First-principles data

VInMgCl₆(11-20) slab (P312), 6.3 Å thick layer / optB88-vdW (remark: doubtful: it includes the strain energy of another functional's geometry) / surface energy: 0.31 J/m²
Al₂Y₄La(10-11) slab (R-3m), 13.5 Å thick layer / LDA (remark: doubtful: it includes the strain energy of another functional's geometry) / surface energy: 1.20 J/m²
KSnBr₃ (potassium tin tribromide) (Cmcm), (100)-oriented surface, 6.4 Å thick layer / LDA (remark: doubtful: it includes the strain energy of another functional's geometry) / surface energy: 0.31 J/m²
vacancy-ordered double perovskite cesium hexabromostannate(IV), (111)-oriented surface, 6.2 Å thick layer / PET-MAD-S 1.6+D3(BJ) (machine-learned potential) / surface energy: 0.15 J/m²
Mo₄NbTi(010) slab (Cmmm), 14.3 Å thick layer / LDA (remark: doubtful: it includes the strain energy of another functional's geometry) / surface energy: 4.16 J/m²
ordered TaW₀.₅Mo₀.₅(110) slab (P4mm), 6.8 Å thick layer / PBEsol / surface energy: 3.15 J/m²
Pd₃Mo₂(110) slab (I4/mmm), 5.8 Å thick layer / PBEsol / surface energy: 2.59 J/m²
VCu2 (I4/mmm), (100) surface, 8.8 Å film / AM05 (remark: doubtful: it includes the strain energy of another functional's geometry) / surface energy: 2.69 J/m²